{"compound": "Pd5Eu", "space_group": "P6/mmm, #191", "method": "PBEsol", "cell volume per atom [A^3/atom]": 18}
{"compound": "RhCuRb2F6", "space_group": "Fm-3m, #225", "method": "PBEsol", "remark": "doubtful", "hole effective mass (harmonic mean over directions) [mₑ]": 0.896}
{"compound": "Sn3In3Cu4", "space_group": "P3m1, #156", "method": "LDA", "D(E) averaged from about 0.2 eV below to about 0.2 eV above E_F [states/eV per atom]": 0.315}
{"compound": "CuNaSe", "space_group": "Cmme, #67", "system": "-1% biaxial strain in the (001) plane", "method": "HSE06", "computed minimum direct energy gap [eV]": 3.215, "median optical transition energy [eV]": 6.063}